* tetragonal copper dialuminide (I4/mcm), freestanding 2.83 nm thick membrane with (110) surface orientation, made, 27 atomic layers thick, terminated on each side by Al 0.77 Å above the next Cu plane before relaxation, current in the [001] direction at 300 K: r²SCAN (remark: not checked against measurements) ballistic conductance per width (Fermi level shifted by -0.2 eV) 33.6 G₀/nm, ballistic conductance per width (Fermi level shifted by -0.1 eV) 35.2 G₀/nm, ballistic conductance per width (Fermi level shifted by +0.1 eV) 35.3 G₀/nm, ballistic conductance per width (Fermi level shifted by +0.2 eV) 34.5 G₀/nm
* Rh (Fm-3m), free-standing 1.71 nm thick (100) film, 9 atomic layers, 300 K, current along [001]: r²SCAN (remark: not checked against measurements) ballistic conductance per width 40.5 G₀/nm, ballistic conductance per cross-sectional area 1.83 ×10¹⁵ S/m², ratio to the bulk's ballistic conductance per area 0.771, ratio to the bulk's conductivity (at the same constant relaxation time) 0.596
* NiSi (Pnma), free-standing 0.83 nm thick (010) film, 5 atomic layers, 300 K, current along [001]: RPBE on rescaled r²SCAN geometries (remark: not checked against measurements) ballistic conductance per width (Fermi level shifted by -0.2 eV) 4.83 G₀/nm, ballistic conductance per width (Fermi level shifted by -0.1 eV) 4.17 G₀/nm, ballistic conductance per width (Fermi level shifted by +0.1 eV) 5.31 G₀/nm, ballistic conductance per width (Fermi level shifted by +0.2 eV) 5.96 G₀/nm
* NiAl (Pm-3m), free-standing 1.82 nm thick (110) film, 9 atomic layers, with 8.6 H atoms/nm² adsorbed in an ordered layer on the top face, 300 K, current along [001]: RPBE on rescaled r²SCAN geometries (remark: not checked against measurements) ballistic conductance per width (Fermi level shifted by -0.2 eV) 19.9 G₀/nm, ballistic conductance per width (Fermi level shifted by -0.1 eV) 19.4 G₀/nm, ballistic conductance per width (Fermi level shifted by +0.1 eV) 18.6 G₀/nm, ballistic conductance per width (Fermi level shifted by +0.2 eV) 17.8 G₀/nm
* hexagonal ruthenium (P63/mmc), freestanding 1.35 nm thick membrane with (11-20) surface orientation, made, conduction along [1-100] at 300 K, 10 atomic planes thick: RPBE on rescaled r²SCAN geometries (remark: not checked against measurements; functionals differ widely on its moments) ballistic conductance per width 13.6 G₀/nm, ballistic conductance per cross-sectional area 0.772 ×10¹⁵ S/m², ratio to the bulk's ballistic conductance per area 0.558, ratio to the bulk's conductivity (at the same constant relaxation time) 0.251, share of the ballistic conductance in the majority spin channel 50 %
* cubic ruthenium aluminide (Pm-3m), freestanding 0.75 nm thick membrane with (100) surface orientation, made, 5 atomic planes, both outermost planes Al, [011] transport at 300 K: PBEsol + non-self-consistent spin-orbit coupling on rescaled r²SCAN geometries (remark: not checked against measurements) ballistic conductance per width 4.61 G₀/nm, ballistic conductance per cross-sectional area 0.480 ×10¹⁵ S/m², ratio to the bulk's ballistic conductance per area 0.359, ratio to the bulk's conductivity (at the same constant relaxation time) 0.458
* cubic iridium (Fm-3m), freestanding 1.16 nm thick membrane with (100) surface orientation, made, 6 atomic planes, ordered array of 6.7 F adatoms per nm² on the upper surface, at 300 K, current flow in the [001] direction: RPBE on rescaled r²SCAN geometries (remark: not checked against measurements) ballistic conductance per width 18.9 G₀/nm, ballistic conductance per cross-sectional area 1.25 ×10¹⁵ S/m², ratio to the bulk's ballistic conductance per area 0.623, ratio to the bulk's conductivity (at the same constant relaxation time) 0.399, ratio to the clean film's ballistic conductance (along the same crystal direction) 0.732
* tetragonal tungsten disilicide (I4/mmm), freestanding 0.68 nm thick membrane with (110) surface orientation, made, 3 atomic planes, ordered array of 5.6 H adatoms per nm² on the upper surface, at 300 K, current flow in the [1-10] direction: PBEsol + non-self-consistent spin-orbit coupling on rescaled r²SCAN geometries (remark: not checked against measurements) ballistic conductance per width 3.92 G₀/nm, ballistic conductance per cross-sectional area 0.447 ×10¹⁵ S/m², ratio to the bulk's ballistic conductance per area 3.38, ratio to the bulk's conductivity (at the same constant relaxation time) 1.20, ratio to the clean film's ballistic conductance (along the same crystal direction) 0.601
* RuSi (Pm-3m), free-standing 0.42 nm thick (111) film, 5 atomic layers, both faces Si-terminated, 300 K, current along [10-1]: RPBE on rescaled r²SCAN geometries (remark: not checked against measurements) ballistic conductance per width 4.68 G₀/nm, ballistic conductance per cross-sectional area 0.853 ×10¹⁵ S/m², ratio to the bulk's ballistic conductance per area 1.93, ratio to the bulk's conductivity (at the same constant relaxation time) 1.21
* cubic scandium trialuminide (Pm-3m), freestanding 1.89 nm thick membrane with (111) surface orientation, made, 8 atomic planes, ordered array of 3.5 N adatoms per nm² on the upper surface, at 300 K, current flow in the [10-1] direction: r²SCAN (remark: not checked against measurements) ballistic conductance per width (Fermi level shifted by -0.2 eV) 9.86 G₀/nm, ballistic conductance per width (Fermi level shifted by -0.1 eV) 8.93 G₀/nm, ballistic conductance per width (Fermi level shifted by +0.1 eV) 7.55 G₀/nm, ballistic conductance per width (Fermi level shifted by +0.2 eV) 7.78 G₀/nm
* cubic copper (Fm-3m), freestanding 0.76 nm thick membrane with (110) surface orientation, made, 6 atomic planes, ordered array of 5.5 H adatoms per nm² on the upper surface, at 300 K, current flow in the [001] direction: RPBE on rescaled r²SCAN geometries (remark: not checked against measurements) ballistic conductance per width (Fermi level shifted by -0.2 eV) 6.90 G₀/nm, ballistic conductance per width (Fermi level shifted by -0.1 eV) 7.14 G₀/nm, ballistic conductance per width (Fermi level shifted by +0.1 eV) 7.27 G₀/nm, ballistic conductance per width (Fermi level shifted by +0.2 eV) 7.49 G₀/nm
* cubic cobalt disilicide (Fm-3m), freestanding 3.07 nm thick membrane with (111) surface orientation, made, 30 atomic layers thick, terminated on each side by Si 0.77 Å above the next Co plane before relaxation, current in the [10-1] direction at 300 K: r²SCAN (remark: not checked against measurements) ballistic conductance per width (Fermi level shifted by -0.2 eV) 31.2 G₀/nm, ballistic conductance per width (Fermi level shifted by -0.1 eV) 30.4 G₀/nm, ballistic conductance per width (Fermi level shifted by +0.1 eV) 28.8 G₀/nm, ballistic conductance per width (Fermi level shifted by +0.2 eV) 26.6 G₀/nm
* cubic cobalt (Fm-3m), freestanding 0.49 nm thick membrane with (110) surface orientation, made, conduction along [1-10] at 300 K, 4 atomic planes thick: GGA-PBEsol (remark: not checked against measurements) ballistic conductance per width (Fermi level shifted by -0.2 eV) 9.77 G₀/nm, ballistic conductance per width (Fermi level shifted by -0.1 eV) 9.93 G₀/nm, ballistic conductance per width (Fermi level shifted by +0.1 eV) 9.25 G₀/nm, ballistic conductance per width (Fermi level shifted by +0.2 eV) 9.65 G₀/nm
* hexagonal tantalum nitride (P-6m2), freestanding 1.01 nm thick membrane with (0001) surface orientation, made, 7 atomic planes, both outermost planes Ta, [11-20] transport at 300 K: PBEsol + non-self-consistent spin-orbit coupling on rescaled r²SCAN geometries (remark: not checked against measurements; functionals differ widely on its moments) ballistic conductance per width (Fermi level shifted by -0.2 eV) 10.0 G₀/nm, ballistic conductance per width (Fermi level shifted by -0.1 eV) 9.21 G₀/nm, ballistic conductance per width (Fermi level shifted by +0.1 eV) 6.96 G₀/nm, ballistic conductance per width (Fermi level shifted by +0.2 eV) 5.70 G₀/nm
* cubic molybdenum (Im-3m), freestanding 0.67 nm thick membrane with (110) surface orientation, made, 3 atomic planes, ordered array of 7.1 F adatoms per nm² on the upper surface, at 300 K, current flow in the [1-1-1] direction: r²SCAN (remark: not checked against measurements) ballistic conductance per width (Fermi level shifted by -0.2 eV) 10.3 G₀/nm, ballistic conductance per width (Fermi level shifted by -0.1 eV) 8.57 G₀/nm, ballistic conductance per width (Fermi level shifted by +0.1 eV) 8.71 G₀/nm, ballistic conductance per width (Fermi level shifted by +0.2 eV) 9.96 G₀/nm
* cubic silver (Fm-3m), freestanding 0.71 nm thick membrane with (111) surface orientation, made, conduction along [1-21] at 300 K, 3 atomic planes thick: r²SCAN (remark: not checked against measurements) ballistic conductance per width (Fermi level shifted by -0.2 eV) 7.78 G₀/nm, ballistic conductance per width (Fermi level shifted by -0.1 eV) 8.19 G₀/nm, ballistic conductance per width (Fermi level shifted by +0.1 eV) 8.45 G₀/nm, ballistic conductance per width (Fermi level shifted by +0.2 eV) 8.30 G₀/nm